Computed values

With r2SCAN+rVV10, we obtain for the reaction Sn(OCH3)* + F* + Si(CH3)3(OCH3)(g) → Sn(OCH3)2* + SiF(CH3)3(g) at a top Sn atom (originally bonded to 5 O and 1 F) on fluorinated rutile SnO2(110), with 9.3 F per nm² (1.29 nm² cell) (remark: not checked against measurements; a state may be metastable; sensitive to the slab's thickness) a reaction energy of the ligand's uptake of 1.14 eV.

With RPBE//r2SCAN+rVV10, we obtain for the reaction Cu* + Cl* + CH3OH(g) → Cu(OCH3)* + HCl(g) at a top Cu atom (originally bonded to 3 Cl) on CuCl (110) surface (lateral cell area of 1.60 nm²) (remark: not checked against measurements; the whole slab distorted, so it may not be the real surface) a reaction energy of the ligand's uptake of 1.01 eV.

With ωB97M-V//r2SCAN+rVV10, we obtain for the reaction ZrCl2* + F* + HCl(g) → ZrCl3* + HF(g) at a top Zr atom (originally bonded to 6 F; already out on the surface, 6.4 Å from its lattice site) on fluorinated monoclinic ZrO2(-111), with 18.0 F per nm² (in a rebuilt form of the surface, 1.33 nm² cell) (remark: not checked against measurements; the surface has many rebuilt forms, and lower ones may exist; the surface is metastable, as it has a lower form) a reaction energy of the ligand's uptake of 0.26 eV.

Calculations on the reaction Al* + F* + CH3COOH(g) → Al(CH3COO)* + HF(g) at the added Al atom (originally bonded to 5 F) on (01-12) face of α-AlF3 after addition of one AlF3 formula unit (lateral cell area of 1.92 nm²) with RPBE//r2SCAN+rVV10 (remark: not checked against measurements; a state may be metastable) yield a reaction energy of the ligand's uptake of -0.13 eV.

Calculations on the reaction Hf(OH)3* + Cl* + H2O(g) → Hf(OH)4* + HCl(g) at a top Hf atom (originally bonded to 4 O and 3 Cl) on Cl-terminated m-HfO2(-111) (9.2 Cl nm⁻²) (lateral cell area of 1.31 nm²) with RPBE//r2SCAN+rVV10 (remark: not checked against measurements; a state may be metastable; includes the strain of a crowded layer; may include a rearrangement of the surface) yield a reaction energy of the ligand's uptake of -0.99 eV.

Calculations on the reaction NiCl2(NH3)* + NH3(g) → NiCl2(NH3)2* at a top Ni atom (originally bonded to 5 O) on pristine NiO(100) surface (lateral cell area of 1.38 nm²) with r2SCAN+rVV10 (remark: not checked against measurements) yield a reaction energy of the ligand's uptake of -0.78 eV.

Calculations on the reaction Cu* + Cl* + NH3(g) → Cu(NH2)* + HCl(g) at a top Cu atom (originally bonded to 4 Cl) on CuCl2 (001) surface (lateral cell area of 1.67 nm²) with RPBE//r2SCAN+rVV10 (remark: not checked against measurements; a lower magnetic state may exist; its electronic state is in doubt) yield a reaction energy of the ligand's uptake of 0.44 eV.

Calculations on the reaction Si(CH3COO)3* + CH3COOH(g) → Si(CH3COO)4* + H* (on O) at a top Si atom (originally bonded to 4 O) on a-SiO2 carrying 1.4 free OH nm⁻² (lateral cell area of 1.45 nm²) with rev-vdW-DF2//r2SCAN+rVV10 (remark: not checked against measurements; a state may be metastable; another Si also takes a fifth neighbour, which the equation doesn't show; one patch of a glass that a learned potential made; the site is in a strained three-membered ring; the surface is metastable, as it has a lower form) yield a reaction energy of the ligand's uptake of -0.64 eV.

Calculations on the reaction ZrBr* + F* + SiBr4(g) → ZrBr2* + SiFBr3(g) at a top Zr atom (originally bonded to 6 F) on ZrF4 in amorphous form (lateral cell area of 1.39 nm²) with RPBE//r2SCAN+rVV10 (remark: not checked against measurements; one site of one small amorphous model) yield a reaction energy of the ligand's uptake of 0.28 eV.

Calculations on the reaction Pb(CH3)* + F* + CH4(g) → Pb(CH3)2* + HF(g) at a top Pb atom (originally bonded to 7 F) on (111) crystal plane of beta-phase PbF2, as a surface (lateral cell area of 1.35 nm²) with HSE06-D3(BJ)//r2SCAN+rVV10 (remark: not checked against measurements; may include a rearrangement of the surface) yield a reaction energy of the ligand's uptake of 1.88 eV.

Calculations on the reaction Ga(C2H5)2* + F* + Zn(C2H5)2(g) → Ga(C2H5)3* + ZnF(C2H5)(g) at the added Ga atom (originally bonded to 6 F) on GaF3(01-12) with one added GaF3 unit (2.01 nm² cell) with r2SCAN+rVV10 (remark: not checked against measurements; a state may be metastable) yield a reaction energy of the ligand's uptake of 0.56 eV.

Calculations on the reaction LaCl3* + CO(g) → LaCl3(CO)* at a top La atom (originally bonded to 6 O) on bare hexagonal La2O3(0001) (1.20 nm² cell) with HSE06-D3(BJ)//r2SCAN+rVV10 (remark: not checked against measurements; a state may be metastable) yield a reaction energy of the ligand's uptake of -0.07 eV.

Calculations on the reaction CrCl* + F* + HCl(g) → CrCl2* + HF(g) at a top Cr atom (originally bonded to 5 F) on (01-12) CrF3 at the fivefold site (lateral cell area of 1.27 nm²) with ωB97M-V//r2SCAN+rVV10 (remark: not checked against measurements; a state may be metastable) yield a reaction energy of the ligand's uptake of 0.23 eV.

With rev-vdW-DF2//r2SCAN+rVV10, we obtain for the reaction Al(NMe2)2* + F* + HNMe2(g) → Al(NMe2)3* + HF(g) at a top Al atom (originally bonded to 3 F and 3 O) on α-Al2O3(0001) slab with a fluorinated surface holding 10.2 F per nm² (on a reconstructed surface, cell area 1.37 nm²) (remark: not checked against measurements; a state may be metastable; the surface has many rebuilt forms, and lower ones may exist) a reaction energy of the ligand's uptake of 1.59 eV.

With rev-vdW-DF2//r2SCAN+rVV10, we obtain for the reaction Y(HCOO)* + F* + HCOOH(g) → Y(HCOO)2* + HF(g) at a top Y atom (originally bonded to 8 F) on YF3 (010) surface (lateral cell area of 1.66 nm²) (remark: not checked against measurements) a reaction energy of the ligand's uptake of -0.13 eV.

With RPBE//r2SCAN+rVV10, we obtain for the reaction TiH* + F* + H2(g) → TiH2* + HF(g) at a top Ti atom (originally bonded to 4 O and 2 F) on fluorinated anatase TiO2(101), with 10.3 F per nm² (lateral cell area of 1.16 nm²) (remark: not checked against measurements; a state may be metastable) a reaction energy of the ligand's uptake of 1.52 eV.